With DFT (r2SCAN), we obtain for Ba(PF6)F(010) surface (space group P-1, triclinic) (terminated by a half-occupied layer of F, with F beneath) a change in distance of the outermost F atoms from the slab midplane on relaxation of 0.00 Å.
With DFT (r2SCAN), we obtain for the (010) surface of Cs2TeO4 (space group Pnma) (ending in O over Cs2TeO2) a change in distance of the outermost O atoms from the slab midplane on relaxation of -0.24 Å.
Calculations on Ca3Pd2(10-10) surface (space group R-3, rhombohedral) (Ca2Pd-terminated, with Pd beneath) with DFT (r2SCAN) yield a change in distance of the outermost Ca atoms from the slab midplane on relaxation of -0.10 Å and a change in distance of the outermost Pd atoms from the slab midplane on relaxation of -0.54 Å.
With r2SCAN+rVV10, we obtain for the (100) surface of Bi2Se3 (space group P21/m) (ending in Se over BiSe) a change in distance of the outermost Se atoms from the slab midplane on relaxation of -0.02 Å.
With DFT (r2SCAN), we obtain for Ti3SnC(010) surface (space group Cmcm, orthorhombic) (Sn-terminated, with 2 Ti beneath) a change in distance of the outermost Sn atoms from the slab midplane on relaxation of -0.08 Å.
Calculations on the (001) surface of AgV2(P2O7)2 (space group P-1) (ending in half a plane of AgV over O) with DFT (r2SCAN) yield a change in distance of the outermost Ag atoms from the slab midplane on relaxation of -0.45 Å and a change in distance of the outermost V atoms from the slab midplane on relaxation of -0.55 Å.
Calculations on FePt2Zn(001) surface (space group P4/mmm, tetragonal) (terminated by a half-occupied layer of Zn, with Pt beneath) with DFT (r2SCAN) yield a change in distance of the outermost Zn atoms from the slab midplane on relaxation of -0.24 Å.
With DFT (r2SCAN), we obtain for Ca3Ir2C(111) surface (space group C2/c, monoclinic) (Ca-terminated, with Ca and Ca beneath) a change in distance of the outermost Ca atoms from the slab midplane on relaxation of -0.17 Å.
Calculations on Ba3Sb2O(110) surface (space group Pbam, orthorhombic) (Ba-terminated, with O beneath) with r2SCAN+rVV10 yield a change in distance of the outermost Ba atoms from the slab midplane on relaxation of 0.11 Å.
Calculations on BiScO3(110) surface (space group C2/c, monoclinic) (terminated by a half-occupied layer of Sc, with O beneath) with DFT (r2SCAN) yield a change in distance of the outermost Sc atoms from the slab midplane on relaxation of -0.33 Å.
Calculations on BaBi3(100) surface (space group Pm-3m, cubic) (terminated by a half-occupied layer of Bi, with BaBi beneath) with r2SCAN+rVV10 yield a change in distance of the outermost Bi atoms from the slab midplane on relaxation of 0.11 Å.
Calculations on Zr5Sn2C3(01-12) surface (space group R-3m, rhombohedral) (Sn-terminated, with Zr, Zr, C and ZrC beneath) with DFT (r2SCAN) yield a change in distance of the outermost Sn atoms from the slab midplane on relaxation of 0.02 Å.
Calculations on Zn3Sb2(100) surface (space group C2/m, monoclinic) (Zn-terminated, with Sb beneath) with r2SCAN+rVV10 yield a change in distance of the outermost Zn atoms from the slab midplane on relaxation of -0.29 Å.
With DFT (r2SCAN), we obtain for the (100) surface of Ca2Hf3O8 (space group C2/m) (ending in Ca over 4 O) a change in distance of the outermost Ca atoms from the slab midplane on relaxation of -0.42 Å.
Calculations on Y2Cu2O5(001) surface (space group Pnma, orthorhombic) (CuO2-terminated, with Y2CuO3 beneath) with DFT (r2SCAN) yield a change in distance of the outermost O atoms from the slab midplane on relaxation of -0.16 Å and a change in distance of the outermost Cu atoms from the slab midplane on relaxation of -0.38 Å.
Calculations on Ba6Fe8S15(100) surface (space group I4/m, tetragonal) (terminated by a half-occupied layer of Ba, with 2 S beneath) with DFT (r2SCAN) yield a change in distance of the outermost Ba atoms from the slab midplane on relaxation of -0.25 Å.
With DFT (r2SCAN), we obtain for the (001) surface of AgBiCu2F8 (space group I422) (ending in half a plane of Cu over 4 F) a change in distance of the outermost Cu atoms from the slab midplane on relaxation of -0.99 Å.
Calculations on the (11-20) surface of FeTi3S6 (space group P-31c) (ending in S (out of 3 S) over 2 S (out of 3 S), FeTi3, 3 S, 3 S and FeTi3) with DFT (r2SCAN) yield a change in distance of the outermost S atoms from the slab midplane on relaxation of -0.04 Å.
With DFT (r2SCAN), we obtain for Mg3N2(111) surface (space group Ia-3, cubic) (terminated by 3 Mg, with 3 Mg and 6 Mg beneath) a change in distance of the outermost Mg atoms from the slab midplane on relaxation of -0.14 Å.
Calculations on Y4ON3(110) surface (space group Pm-3m, cubic) (terminated by a half-occupied layer of Y2N2, with Y2ON beneath) with DFT (r2SCAN) yield a change in distance of the outermost Y atoms from the slab midplane on relaxation of -0.17 Å and a change in distance of the outermost N atoms from the slab midplane on relaxation of -0.22 Å.
With DFT (r2SCAN), we obtain for Sr2Ga2S5(001) surface (space group Pbca, orthorhombic) (Sr-terminated, with S beneath) a change in distance of the outermost Sr atoms from the slab midplane on relaxation of -0.40 Å.
Calculations on Na2AuBi(100) surface (space group Cmcm, orthorhombic) (Na-terminated, with AuBi beneath) with r2SCAN+rVV10 yield a change in distance of the outermost Na atoms from the slab midplane on relaxation of -0.20 Å.
With DFT (r2SCAN), we obtain for Zr5Ga3(10-11) surface (space group P6_3/mcm, hexagonal) (terminated by a half-occupied layer of Zr, with Ga, Zr, ZrGa, Zr, Ga and 2 Zr beneath) a change in distance of the outermost Zr atoms from the slab midplane on relaxation of -0.45 Å.
Calculations on CaNbF7(11-1) surface (space group P2_1/m, monoclinic) (F-terminated, with 3 F beneath) with DFT (r2SCAN) yield a change in distance of the outermost F atoms from the slab midplane on relaxation of 0.18 Å.